Simulation summary

At the DFT (r2SCAN) level, an O atom (bonded to 4 In; 3.34 Å from the defect) at interstitial H (charge -1; as a hydroxyl; nearest metals In at 2.2 Å, In at 2.5 Å, Zn at 2.5 Å, In at 2.9 Å and Zn at 3.2 Å) in a-In-Zn-O (cation ratio In:Zn = 2:1) (remark: not checked against measurements; a learned potential made the glass; it may ionize in a larger cell; metals trap two of the electrons, and in HSE06 such forms are almost never as stable as charge +1; without the cell's charged background, about 0.2 eV higher per unit of positive charge; with the core hole its sign may differ) shows an initial-state O 1s core-level shift (CLS) from the mean O binding energy in the defect-free film of 0.41 eV and an O 1s binding energy shift in the initial-state approximation, relative to the same atom without the defect of 0.00 eV.
According to DFT (r2SCAN), an O atom (bonded to 1 In, 1 Ga and 2 Zn; 2.82 Å from the defect) at an O vacancy (charge +2; the missing O was bonded to 1 In, 1 Ga and 2 Zn; nearest metals Ga at 2.3 Å, Zn at 2.3 Å, Zn at 2.5 Å, In at 2.6 Å and Zn at 3.1 Å) in amorphous InGaZnO_x (In/Ga/Zn molar ratio 3/2/1) (remark: not checked against measurements; a learned potential made the glass; without the cell's charged background, about 0.2 eV higher per unit of positive charge; with the core hole its sign may differ) has an initial-state O 1s core-level shift (CLS) from the mean O binding energy in the defect-free film of 0.57 eV and an O 1s binding energy shift in the initial-state approximation, relative to the same atom without the defect of 0.36 eV.
According to DFT (r2SCAN), an O atom (bonded to 2 In and 1 Ga; 3.40 Å from the defect) at interstitial H (charge +1; as a hydroxyl; nearest metals Ga at 2.5 Å, Zn at 2.6 Å, Zn at 2.8 Å, In at 2.9 Å and In at 2.9 Å) in amorphous InGaZnO_x (In/Ga/Zn molar ratio 2/3/1) (remark: not checked against measurements; a learned potential made the glass; without the cell's charged background, about 0.2 eV higher per unit of positive charge; with the core hole its sign may differ) has an initial-state O 1s core-level shift (CLS) from the mean O binding energy in the defect-free film of -0.18 eV and an O 1s binding energy shift in the initial-state approximation, relative to the same atom without the defect of 0.33 eV.
According to DFT (r2SCAN), an O atom (bonded to 4 In; to 3 In without the defect; 3.33 Å from the defect) at an O vacancy holding two H (charge +2; as one H on metal and a hydroxyl; the missing O was bonded to 2 In and 1 Zn; nearest metals Zn at 1.9 Å, In at 2.3 Å, In at 2.5 Å, Zn at 2.7 Å and In at 3.4 Å) in a-In-Zn-O (cation ratio In:Zn = 5:1) (remark: not checked against measurements; a learned potential made the glass; without the cell's charged background, about 0.2 eV higher per unit of positive charge; with the core hole its sign may differ) has an initial-state O 1s core-level shift (CLS) from the mean O binding energy in the defect-free film of -0.22 eV and an O 1s binding energy shift in the initial-state approximation, relative to the same atom without the defect of 0.28 eV.
At the DFT (r2SCAN) level, an O atom (bonded to 4 Zn; 2.56 Å from the defect) at an O vacancy holding two H (charge +2; as one H on metal and a hydroxyl; the missing O was bonded to 4 Zn; nearest metals Zn at 1.8 Å, Zn at 1.9 Å, Zn at 2.1 Å, Zn at 2.4 Å and Zn at 3.4 Å) in a-Ga-Zn-O (cation ratio Ga:Zn = 1:2) (remark: not checked against measurements; a learned potential made the glass; without the cell's charged background, about 0.2 eV higher per unit of positive charge; with the core hole its sign may differ) shows an initial-state O 1s core-level shift (CLS) from the mean O binding energy in the defect-free film of -0.04 eV and an O 1s binding energy shift in the initial-state approximation, relative to the same atom without the defect of 0.38 eV.
At the DFT (r2SCAN) level, an O atom (bonded to 2 In and 3 Zn; to 1 In and 3 Zn without the defect; 3.81 Å from the defect) at interstitial H (charge -1; as a hydroxyl; nearest metals In at 2.6 Å, Zn at 2.7 Å, In at 2.7 Å, Zn at 2.9 Å and Zn at 2.9 Å) in a-In-Zn-O (cation ratio In:Zn = 1:3) (remark: not checked against measurements; a learned potential made the glass; it may ionize in a larger cell; metals trap two of the electrons, and in HSE06 such forms are almost never as stable as charge +1; includes a lasting rearrangement of the glass; without the cell's charged background, about 0.2 eV higher per unit of positive charge; with the core hole its sign may differ) shows an initial-state O 1s core-level shift (CLS) from the mean O binding energy in the defect-free film of -0.02 eV and an O 1s binding energy shift in the initial-state approximation, relative to the same atom without the defect of 0.17 eV.
According to DFT (r2SCAN), an O atom (neighbours Ga at 1.86 Å (which has 4 O), In at 2.02 Å (4 O), In at 2.34 Å (5 O); 1.7 Å from the defect) at an O vacancy (charge +2; the missing O was bonded to 2 In and 1 Ga; nearest metals In at 1.6 Å, Ga at 2.6 Å, In at 2.6 Å, Ga at 3.1 Å and Ga at 3.6 Å) in a-In-Ga-O (cation ratio In:Ga = 1:2) (remark: not checked against measurements; a learned potential made the glass; includes a lasting rearrangement of the glass; without the cell's charged background, about 0.2 eV higher per unit of positive charge; with the core hole its sign may differ) has an initial-state O 1s core-level shift (CLS) from the mean O binding energy in the defect-free film of 0.36 eV and an O 1s binding energy shift in the initial-state approximation, relative to the same atom without the defect of 1.32 eV.
At the DFT (r2SCAN) level, an O atom (bonded to 4 In; 2.76 Å from the defect) at an O vacancy holding two H (charge +2; as one H on metal and a hydroxyl; the missing O was bonded to 2 Ga and 1 Zn; nearest metals Ga at 1.8 Å, Zn at 1.9 Å, Ga at 2.8 Å, Ga at 3.2 Å and In at 3.5 Å) in amorphous In-Ga-Zn oxide (In:Ga:Zn = 10:1:1) (remark: not checked against measurements; a learned potential made the glass; without the cell's charged background, about 0.2 eV higher per unit of positive charge; with the core hole its sign may differ) shows an initial-state O 1s core-level shift (CLS) from the mean O binding energy in the defect-free film of 0.18 eV and an O 1s binding energy shift in the initial-state approximation, relative to the same atom without the defect of 0.10 eV.
According to DFT (r2SCAN), an O atom (bonded to 2 Ga and 1 Zn; 2.52 Å from the defect) at interstitial H (charge -1; as a hydroxyl; nearest metals Zn at 2.3 Å, Zn at 2.4 Å, Zn at 2.6 Å, Ga at 2.8 Å and Ga at 3.5 Å) in amorphous InGaZnO_x (In/Ga/Zn molar ratio 1/2/1) (remark: not checked against measurements; a learned potential made the glass; metals trap two of the electrons, and in HSE06 such forms are almost never as stable as charge +1; includes a lasting rearrangement of the glass; without the cell's charged background, about 0.2 eV higher per unit of positive charge; with the core hole its sign may differ) has an initial-state O 1s core-level shift (CLS) from the mean O binding energy in the defect-free film of -0.16 eV and an O 1s binding energy shift in the initial-state approximation, relative to the same atom without the defect of -0.22 eV.
According to DFT (r2SCAN), an O atom (bonded to 3 In and 1 Ga; 3.14 Å from the defect) at an O vacancy (charge 0; the missing O was bonded to 1 Ga and 3 Zn; nearest metals Ga at 1.6 Å, Zn at 1.7 Å, Zn at 1.9 Å, Zn at 2.4 Å and Zn at 3.4 Å) in amorphous InGaZnO_x (In/Ga/Zn molar ratio 2/1/3) (remark: not checked against measurements; a learned potential made the glass; with the core hole its sign may differ) has an initial-state O 1s core-level shift (CLS) from the mean O binding energy in the defect-free film of 0.14 eV and an O 1s binding energy shift in the initial-state approximation, relative to the same atom without the defect of -0.01 eV.
At the DFT (r2SCAN) level, an O atom (bonded to 2 In and 2 Zn; 2.63 Å from the defect) at interstitial H (charge -1; as H on metal; nearest metals Zn at 1.7 Å, In at 1.9 Å, Zn at 2.2 Å, Zn at 3.3 Å and Zn at 3.3 Å) in amorphous InGaZnO_x (In/Ga/Zn molar ratio 5/1/6) (remark: not checked against measurements; a learned potential made the glass; usually not the lowest form at this charge; without the cell's charged background, about 0.2 eV higher per unit of positive charge; with the core hole its sign may differ) shows an initial-state O 1s core-level shift (CLS) from the mean O binding energy in the defect-free film of -0.42 eV and an O 1s binding energy shift in the initial-state approximation, relative to the same atom without the defect of -0.69 eV.
At the DFT (r2SCAN) level, an O atom (bonded to 3 Ga; 3.05 Å from the defect) at an O vacancy (charge 0; the missing O was bonded to 3 Ga; nearest metals Ga at 1.6 Å, Ga at 1.7 Å, Ga at 2.3 Å, Ga at 3.2 Å and Ga at 3.3 Å) in a-Ga-Zn-O (cation ratio Ga:Zn = 5:1) (remark: not checked against measurements; a learned potential made the glass; includes a lasting rearrangement of the glass; with the core hole its sign may differ) shows an initial-state O 1s core-level shift (CLS) from the mean O binding energy in the defect-free film of -0.21 eV and an O 1s binding energy shift in the initial-state approximation, relative to the same atom without the defect of -0.28 eV.